DFT results

orthorhombic TiIrRhPt (No. 47), +3% uniaxial strain along [100], other dimensions held; WC+SOC; density of states within about 0.2 eV of the Fermi energy: 0.582 states/eV per atom; ⟨v_F⟩: 4.576 10⁵ m/s